{"formula": "SnPt₂S₄Se₂", "sg": "P3m1, No. 156", "case": "neutral S monovacancy (site 2 of 4), 36-site supercell, all Δμ = 0 relative to the elemental phases", "xc": "DFT-LDA", "remark": "doubtful: it includes the strain energy of another functional's geometry", "defect formation energy [eV]": 2.19}